{"formula": "CdHgSSe", "sg": "P3m1", "case": "-1% biaxial strain in the (0001) plane", "xc": "DFT (PBEsol)", "E_strained − E_unstrained [meV atom⁻¹]": 1.638, "mean in-plane stress (negative in compression) [GPa]": -0.904}
{"formula": "CdZnO2", "sg": "#156", "case": "at 20 GPa", "xc": "PET-OMAD-S (machine-learned potential)", "V/N [Å3/atom]": 12.1}
{"formula": "HfSSe", "sg": "#11", "case": "-0.8% uniaxial strain along [001]", "xc": "PBE+D3(BJ)", "V/N [Å3/atom]": 22.9}
{"formula": "LiAgTa2O6", "sg": "#155", "xc": "DFT (PBE)", "remark": "doubtful", "hole eff. mass (directional harmonic avg.) [m_0]": 1.853}
{"formula": "ZrTiSi4", "sg": "#12", "case": "+1% biaxial strain in the (010) plane, other dimensions held", "xc": "PET-MAD-S 1.6 (machine-learned potential)", "E_strained − E_unstrained [meV atom⁻¹]": 2.685, "mean in-plane stress (negative in compression) [GPa]": 2.708}
{"formula": "Mg2ZrTiO6", "sg": "#107", "xc": "r²SCAN0", "theoretical direct band gap [eV]": 5.566}
{"formula": "VAlO3", "sg": "R32", "xc": "LAK", "electronic density of states near the Fermi level (within about 0.2 eV) [states/eV per atom]": 0.528, "spin polarization near EF [%]": 100, "max. atomic spin moment ms [Bohr magnetons]": 1.866}
{"formula": "TlPbCl2Br", "sg": "#51", "xc": "DFT-LDA", "remark": "without LO-TO splitting", "highest phonon wavenumber at q = 0 (without LO–TO splitting) [1/cm]": 228}
{"formula": "SnSi5C6", "sg": "P3m1", "case": "-3.6% biaxial strain in the (10-10) plane", "xc": "DFT (PBEsol)", "V/N [Å3/atom]": 10.6}
{"formula": "Sc2TaNbO8", "sg": "#82", "xc": "r2SCAN meta-GGA", "E_f [eV/atom]": -3.38}
{"formula": "wurtzite CdS", "case": "+1.6% biaxial strain in the (0001) plane, other dimensions held", "xc": "SevenNet-0 (machine-learned potential)", "E_strained − E_unstrained [meV atom⁻¹]": 4.547, "mean in-plane stress (negative in compression) [GPa]": 1.660}
{"formula": "NaAgSe", "sg": "Pmmm", "case": "at 15 GPa", "xc": "PBEsol+D3(BJ)", "theoretical electronic band gap [eV]": 0.00}
{"formula": "Zr2GeSi3", "sg": "#5", "xc": "r2SCAN meta-GGA", "electronic density of states near the Fermi level (within about 0.2 eV) [states/eV per atom]": 0.305}
{"formula": "Mg2TeSe", "sg": "#187", "xc": "DFT (PBEsol)", "wavenumber of the lowest-lying optical phonon at the Brillouin zone centre (negative if imaginary) [1/cm]": 105.8}
{"formula": "InGa2AlO6", "sg": "#146", "case": "+0.5% uniaxial strain along [1-100]", "xc": "r2SCAN meta-GGA", "conduction-band effective mass [m_0]": 0.27}
{"formula": "Pb4Zn2SeTe5", "sg": "#6", "case": "-1.6% biaxial strain in the (010) plane", "xc": "PET-MAD-S 1.6 (machine-learned potential)", "E_strained − E_unstrained [meV atom⁻¹]": 2.875, "mean in-plane stress (negative in compression) [GPa]": -0.858}